First-principles data

When an O atom (bonded to 1 Ga and 2 Zn; to 1 Ga and 3 Zn without the defect; 3.57 Å from the defect) at an O vacancy (charge 0; the missing O was bonded to 1 Ga and 3 Zn; nearest metals Zn at 1.7 Å, Ga at 1.8 Å, Zn at 2.2 Å, Zn at 3.3 Å and Zn at 3.5 Å) in low-density amorphous structure of InGaZnO4 at 5.53 grams per cubic centimetre is calculated with LAK on r²SCAN geometries (remark: such values missed their lab check; a learned potential made the glass), the quadrupole coupling C_Q of ¹⁷O is -2.91 MHz.